Computed values

HfS2/Mo0.25W0.75Se2 van der Waals heterostructure | r2SCAN+rVV10 with HSE06 band edges | electron barrier from the lower sheet into the upper -1.23 eV
MoSe2/ZrS2 van der Waals heterostructure | r2SCAN+rVV10 with HSE06 band edges | electron barrier from the lower sheet into the upper 1.13 eV